First-principles data

Cd4 Se5 Sn1 (I4/mmm, no. 139), +2% axial strain in the [110] direction by r2SCAN meta-GGA → mean transverse strain -0.492 %
Cu2 V1 Zn3 (P4/mmm, no. 123) by PET-MAD-S 1.6 (machine-learned potential) → elastic constant C44 103.0 GPa, Poisson's ratio (Hill average) 0.337, longitudinal speed of sound in a polycrystal 4.793 km/s, transverse speed of sound in a polycrystal 2.379 km/s, elastic Debye temperature 340.3 K
ordered Mg$_{0.6}$Zn$_{0.4}$O (C2/m, no. 12), (010) plane strained biaxially by -0.75% by r2SCAN+D3(BJ) → volume 9.2 Å³/atom
Ag1 Cu1 In4 (P4/mmm, no. 123) by DFT (PBEsol) → volume 22.0 Å³/atom